At the PBEsol level, a C-for-P substitution (site 2 of 2) in La4P3Sb (Pmmm) (on 1 of 12 sublattice sites) shows a D(E) averaged from about 0.4 eV below to about 0.4 eV above EF of 0.417 states/eV per atom. At the PBEsol level, SnGaIr4U4 (P4/m) shows a D(E) averaged from about 0.4 eV below to about 0.4 eV above EF of 2.184 states/eV per atom, a spin polarization around the Fermi energy of 33.14 %, a maximum local spin moment of 0.608 Bohr magnetons and an alloy formation enthalpy from the P4/mbm parent compounds U2Ir2Sn and U2Ir2Ga of -1.098 meV/atom. At the r2SCAN-L level, Sr2CaPd4Sb3 (C222) shows a D(E) averaged from about 0.4 eV below to about 0.4 eV above EF of 0.456 states/eV per atom. At the rVV10 level, W3MoTe8 (Pm) shows a D(E) averaged from about 0.4 eV below to about 0.4 eV above EF of 0.305 states/eV per atom and an alloy formation enthalpy from the P21/m parent compounds MoTe2 and WTe2 of 0.022 meV/atom.